[HSE06 hybrid DFT] rhombohedral TlFeO3 (R3m, no. 160): calculated Eg (direct) = 2.55 eV
[r2SCAN meta-GGA] Sc2GaO4 (C2/m): formation energy = -3.13 eV atom⁻¹
[r2SCAN meta-GGA] Li5GaS4 (P3121), (0001) surface: surface energy per unit area = 0.28 J/m²
[r2SCAN meta-GGA] tetragonal MnFe (P4/nmm, no. 129): formation energy = 0.03 eV atom⁻¹
[r2SCAN meta-GGA] tetragonal Fe2Rh3Be4Si (P4/mmm, no. 123): calculated band gap Eg = 0.00 eV
[r2SCAN meta-GGA] orthorhombic MnFe5B3 (Cmcm, no. 63): formation energy ΔEcp relative to the most competing phases = 21 meV per atom, DOS at the Fermi level = 0.38 per eV per atom
[r2SCAN meta-GGA] tetragonal cadmium gallium telluride (CdGa2Te4) (P-42_1m, no. 113): calculated Eg (direct) = 0.74 eV
[r2SCAN meta-GGA] triclinic In3O5 (P1, no. 1): calculated density = 6.63 g cm⁻³, formation energy ΔEcp relative to the most competing phases = 113 meV per atom, E_coh = 4.30 eV atom⁻¹
[r2SCAN meta-GGA] cubic MnHfF6 (Fm-3m, no. 225): magnetic moment = 0.00 Bohr magnetons per atom
[r2SCAN+rVV10] orthorhombic NbCo3P2 (Amm2, no. 38): largest site-resolved magnetic moment = 1.58 μ_B, μ_0M_s = 0.39 T, spin polarization ratio at the Fermi energy (absolute value) = 95 %, energy gain of the FM state over the most stable alternative spin configuration = 19 meV per magnetic atom
[r2SCAN+rVV10] triclinic Y2BiO5 (P-1, no. 2): formation energy = -2.88 eV atom⁻¹
[r2SCAN meta-GGA] hexagonal ScFe3Si2 (P6/mmm, no. 191): K0 = 151 GPa
[r2SCAN meta-GGA] orthorhombic Ti4CoIr (Cmmm, no. 65): formation energy = -0.53 eV atom⁻¹
[r2SCAN meta-GGA] triclinic TcAs4 (P-1, no. 2), (1-20)-oriented surface: surface energy per unit area = 0.88 J/m²
[r2SCAN+rVV10] AlGeBi (I41md): magnetic moment = 0.00 Bohr magnetons per atom
[r2SCAN+rVV10] monoclinic La2VTe4 (P2_1/m, no. 11): volume = 31.0 Å^3/atom
[r2SCAN meta-GGA] monoclinic Li2Fe3N3 (Cm, no. 8): largest site-resolved magnetic moment = 3.18 μ_B, μ_0M_s = 0.00 T, spin polarization ratio at the Fermi energy (absolute value) = 0.00 %
[r2SCAN+rVV10] triclinic NbSeO4 (P-1, no. 2): formation energy = -1.95 eV atom⁻¹
[r2SCAN meta-GGA] rhombohedral BaSnRuO5 (R3m, no. 160): volume = 12.7 Å^3/atom
[r2SCAN meta-GGA] tetragonal ordered Sn0.375Ge0.625 (I4/mmm, no. 139): calculated density = 6.60 g cm⁻³, formation energy ΔEcp relative to the most competing phases = 299 meV per atom, E_coh = 3.35 eV atom⁻¹, DOS at the Fermi level = 0.46 per eV per atom
[r2SCAN meta-GGA] monoclinic In2Al (P2_1/m, no. 11): calculated density = 6.14 g cm⁻³, E_coh = 2.78 eV atom⁻¹, DOS at the Fermi level = 0.43 per eV per atom
[r2SCAN meta-GGA] tetragonal YNbF6 (P4_2/mcm, no. 132) (remark: the magnetic order is undecided): largest site-resolved magnetic moment = 1.02 μ_B, μ_0M_s = 0.00 T, energy gain of the FM state over the most stable alternative spin configuration = 0.0 meV per magnetic atom
[r2SCAN meta-GGA] FeAlSi (Cmce): K0 = 119 GPa
[r2SCAN meta-GGA] Fe2P-type zirconium dioxide: calculated density = 6.83 g cm⁻³, E_coh = 7.41 eV atom⁻¹ [experiment: ZrO2 (phase not stated): density 5.8 g/cm³ (engineering ceramic), cohesive energy 7.6 eV per atom]
[r2SCAN meta-GGA] triclinic PdZrO3 (P-1, no. 2): formation energy = -2.42 eV atom⁻¹
[r2SCAN meta-GGA] monoclinic Nd2NiPtO6 (P2_1/c, no. 14), (11-3)-oriented surface: surface energy per unit area = 1.61 J/m²
[DFT (PBEsol)] Ni2Pd6Te (Cmmm) (remark: the magnetic order is undecided): largest site-resolved magnetic moment = 0.84 μ_B, μ_0M_s = 0.19 T, spin polarization ratio at the Fermi energy (absolute value) = 68 %, energy gain of the FM state over the most stable alternative spin configuration = 0.0 meV per magnetic atom
[revTPSS] cubic Nb2WMn (Fm-3m, no. 225): volume = 15.4 Å^3/atom
[r2SCAN meta-GGA] cubic iridium sesquioxide (Ir2O3) (Pn-3m, no. 224): calculated density = 13.23 g cm⁻³, formation energy ΔEcp relative to the most competing phases = 330 meV per atom, E_coh = 5.08 eV atom⁻¹
[r2SCAN+U+rVV10] Ti2O3(NO3)2 (P-1): formation energy = -1.64 eV atom⁻¹
[r2SCAN meta-GGA] SrZnGa2S5 (R-3c): magnetic moment = 0.00 Bohr magnetons per atom
[r2SCAN meta-GGA] Sc3CoAs2 (Pnma), (101) surface, no spin: surface energy per unit area = 1.23 J/m²